Calculated properties

Formula, System, Functional, Remark, Result
CH3CH2OH(ads) → CH3CH2O(ads) + H(ads) on Ru(0001) at a PhEt precoverage of 1.3 nm⁻², "1.59 nm² cell, PhEt: ethylbenzene", harmonic transition-state theory on optB88-vdW//rev-vdW-DF2, the same calculation in rev-vdW-DF2 missed its lab check on clean surfaces' barriers; any barrier to entering the layer is left out, log10 of the unblocked reaction probability per gas-surface encounter at 300 °C (no blocking by the layer) -1.7
NH3(ads) → NH2(ads) + H(ads) on Mo(110) at a PhEt precoverage of 1.7 nm⁻², "1.75 nm² cell, PhEt: ethylbenzene", harmonic transition-state theory on r²SCAN+rVV10//rev-vdW-DF2, the same calculation in rev-vdW-DF2 missed its lab check on clean surfaces' barriers; the search may have missed a lower arrangement of the layer; any barrier to entering the layer is left out, log10 of the unblocked reaction probability per gas-surface encounter at 300 °C (no blocking by the layer) -0.5
reaction CuCl* → Cu* + Cl* on Al-terminated θ-CuAl2(001) precovered with 6.8 CH3 per nm², surface cell area 1.46 nm², harmonic transition-state theory on r²SCAN+rVV10//rev-vdW-DF2, "the same calculation in rev-vdW-DF2 missed its lab check on clean surfaces' barriers; the saddle has no imaginary mode on a rigid slab; the surface itself rearranges; the layer rearranges into a higher form than its reference, and a lower one may exist", log10 of the unblocked reaction probability per gas-surface encounter at 300 °C (no blocking by the layer) 0.0
reaction Rh(cod)(Cp)* → Rh(cod)* + (Cp)* on Rh(111) precovered with 10.2 H per nm², "1.57 nm² cell, cod: 1,5-cyclooctadiene", harmonic transition-state theory on optB88-vdW//rev-vdW-DF2, "the same calculation in rev-vdW-DF2 missed its lab check on clean surfaces' barriers; any barrier to entering the layer is left out; the saddle is mainly another motion than the bond's breaking; may be too fast, as any rise to the separated fragments isn't counted", log10 of the unblocked reaction probability per gas-surface encounter at 300 °C (no blocking by the layer) -0.1
the reaction Si3H8* → SiH3SiHSiH3* + H* on Si-terminated tetragonal MoSi2(112) precovered with 16.9 Si per nm², 1.24 nm² cell, harmonic transition-state theory on optB88-vdW//rev-vdW-DF2, the same calculation in rev-vdW-DF2 missed its lab check on clean surfaces' barriers; the layer has a lower arrangement that the search missed; the surface itself rearranges; counts from the reactant's rearranged layer, log₁₀ of the surface reaction probability per collision from the gas phase at 300 °C -2.1
elementary step C2H4* → CH2CH* + H* on C-covered Ir(111) with 3.9 preadsorbed C atoms per nm², surface cell area 1.03 nm², harmonic transition-state theory on RPBE//rev-vdW-DF2, the search may have missed a lower arrangement of the layer; any barrier to entering the layer is left out, log10 of the unblocked reaction probability per gas-surface encounter at 300 °C (no blocking by the layer) -6.2
elementary reaction SiH2Cl2* → SiHCl2* + H* on the Si-terminated (111) surface of C54-phase TiSi2 at a preadsorbed Cl coverage of 10.3 nm⁻², surface cell area 1.36 nm², harmonic transition-state theory on rev-vdW-DF2, "this method missed its lab check on clean surfaces' barriers; the layer has a lower arrangement that the search missed; the surface itself rearranges; counts from the reactant's rearranged layer; the top may be too high, as its layer is in a higher form than the reactant's; may include a further rebuilding of the surface", log10 of the unblocked reaction probability per gas-surface encounter at 300 °C (no blocking by the layer) -14.4